* Li₂HoYTe₄ (space group P2/m), (31-1) facet: DFT-r2SCAN (remark: 4f levels left out) ionisation energy 5.07 eV
* NaCuSnTe₂ (space group Pnma), (101) facet: r²SCAN+rVV10 ionisation energy 3.78 eV
* Ni3(HNO3)2(NO3)6 (space group P21/c), (100) surface: r²SCAN+U+rVV10 ionisation energy 7.80 eV
* magnesite (MgCO₃), (10-14) facet: r²SCAN+rVV10 ionisation energy 7.11 eV
* Ni₇Sc₂O₁₀ (space group P-1), (-212) facet: r²SCAN+U ionisation energy 5.00 eV
* calcite-type ZnCO₃, (10-14) facet: DFT-r2SCAN ionisation energy 7.00 eV
* KBa3Zr3O8F3 (space group P4/nmm), (001) surface: r²SCAN+rVV10 ionisation energy 4.19 eV
* LaYS3 (space group Ibca), (111) surface: DFT-r2SCAN ionisation energy 5.89 eV
* Lu₂O₂S (space group P6₃/mmc), (10-10) facet: DFT-r2SCAN ionisation energy 5.90 eV
* BaMn₂Sb₂ (space group I4/mmm), (103) facet: r²SCAN+rVV10 ionisation energy 3.96 eV
* ScAlO₃ (space group P6₃cm), (11-20) facet: DFT-r2SCAN ionisation energy 6.51 eV
* Cd3ZnTe4 (space group P63mc), (10-10) surface: r²SCAN+rVV10 ionisation energy 5.50 eV
* Tl3ScIn2Se6 (space group C2/m), (001) surface: r²SCAN+rVV10 ionisation energy 4.23 eV
* Sr₃BrCl₅ (space group C2/m), (10-1) facet: r²SCAN+rVV10 ionisation energy 7.09 eV
* YGeBO₅ (space group C2/c), (100) facet: DFT-r2SCAN ionisation energy 6.48 eV
* LiZn₂AlO₄ (space group Pmn2₁), (110) facet: DFT-r2SCAN ionisation energy 6.30 eV
* In₂O₃ (space group R-3), (21-34) facet: DFT-r2SCAN ionisation energy 5.80 eV [lab value: In2O3 (Ia-3): ionisation energy 8.15 eV]
* LuSnF₇ (space group P2₁/c), (10-1) facet: DFT-r2SCAN ionisation energy 8.59 eV
* Na₂GaAlSe₄ (space group I-42m), (110) facet: DFT-r2SCAN ionisation energy 4.36 eV
* ScOF (space group R-3m), (0001) facet: r²SCAN+rVV10 ionisation energy 7.84 eV
* Rb₂O (space group P-3m1), (0001) facet: r²SCAN+rVV10 ionisation energy 1.41 eV
* MgV₂O₆ (space group C2/m), (001) facet: DFT-r2SCAN ionisation energy 7.44 eV
* LiCuO₂ (space group P2₁/m), (100) facet: r²SCAN+U+rVV10 ionisation energy 6.54 eV
* β-Sr2SiO4 (space group P21/c), (001) surface: DFT-r2SCAN ionisation energy 4.46 eV
* Sr₃Cl₂F₄ (space group I4/mmm), (001) facet: r²SCAN+rVV10 ionisation energy 8.08 eV
* MgZnSe₄ (space group P2₁/c), (010) facet: DFT-r2SCAN ionisation energy 5.41 eV
* CsBiO₂ (space group Pbcm), (100) facet: r²SCAN+rVV10 ionisation energy 4.56 eV
* Be₂GaGeSiN₅ (space group P2₁), (101) facet: DFT-r2SCAN ionisation energy 6.26 eV
* BaLa₂O₄ (space group Fd-3m), (311) facet: DFT-r2SCAN ionisation energy 3.43 eV
* CdSiP2 (space group Pca21), (010) surface: r²SCAN+rVV10 ionisation energy 5.78 eV
* orthorhombic Cu₂MnGeSe₄, (010) facet: DFT-r2SCAN ionisation energy 5.14 eV
* RhSbSe (space group P2₁3), (100) facet: DFT-r2SCAN ionisation energy 5.01 eV